{"formula": "hexagonal carborundum", "sg": "No. 186", "case": "triple Shockley stacking fault (3SSF) (9,3) on (0001), 6H polytype, Zhdanov symbol read in the direction of the Si-terminated face", "xc": "HSE06 on r2SCAN geometries", "remark": "not checked against measurements", "planar fault energy [mJ/m²]": 15.1}